Calculated properties

| Crystal | Symmetry | System | Theory | Largest moment of an atom by r2SCAN+U+V [μB] |
|---|---|---|---|---|
| MnSbTe₂I | P3m1 | element: Mn | r2SCAN+U+V (U and V by linear response) | 4.68 |
| Cs2NiVI6 | Fm-3m | element: Ni | r2SCAN+U+V (U and V by linear response) | 2.83 |